1. monoclinic TlHClBr in Cm, (010) face, d_slab = 7.5 Å: HLE17 VBM depth below vacuum 7.40 eV
2. orthorhombic SnGe2 in Imma, (110) face, slab thickness 9.9 Å, H-passivated: r²SCAN VBM depth below vacuum 4.77 eV
3. tetragonal silver tantalate, (101) face, d_slab = 4.8 Å: r²SCAN (remark: doubtful: the cells may differ in a second way, such as a distortion that only some of them made, so their differences needn't come from the stated change) VBM depth below vacuum 6.41 eV
4. monoclinic MnPbBr4 in P2/m, 2D sheet, 2-layer: LDA VBM depth below vacuum 6.19 eV
5. orthorhombic cadmium telluride in Pbca, (010) face, d_slab = 18.4 Å: r²SCAN VBM depth below vacuum 5.59 eV [measured: CdTe (F-43m): ionisation energy 5.72 eV]
6. triclinic Bi3Sb3S2Te7 in P1, 2D sheet, thickness 1 layer: mTASK (remark: doubtful) VBM depth below vacuum 5.16 eV
7. monoclinic GaAgOS in P21/c, (110) face, d_slab = 9.2 Å: vdW-DF2 VBM depth below vacuum 5.97 eV
8. RbNaMgO2 in C2/c, (001) surface, 6.9 Å film: r²SCAN VBM depth below vacuum 3.75 eV
9. tetragonal potassium manganese chloride in P4/mbm, (101) face, d_slab = 8.1 Å: HSE06 (remark: not the ground state) VBM depth below vacuum 7.92 eV
10. orthorhombic ScY2N3 in Immm, (010) face, d_slab = 4.8 Å: HSE06 VBM depth below vacuum 3.46 eV
11. CuZnGaSe3 in Cm, (010) surface, 7.9 Å film: LDA VBM depth below vacuum 5.44 eV
12. rhombohedral Ti3MgO6 in R-3, (11-20) face, d_slab = 5.2 Å: LDA VBM depth below vacuum 4.46 eV
13. tetragonal Li2KF3 in I4/mmm, (100) face, d_slab = 3.8 Å: vdW-DF2 VBM depth below vacuum 7.60 eV
14. orthorhombic Ge3C2 in Imm2, (110) face, d_slab = 8.1 Å: r²SCAN VBM depth below vacuum 4.79 eV
15. Cs2LiIrBr6 in P-3m1, (11-20) surface, 14.9 Å film: r²SCAN VBM depth below vacuum 5.44 eV
16. rhombohedral hafnium disulphide in R-3m, 2D sheet, thickness 1 layer: LDA VBM depth below vacuum 6.53 eV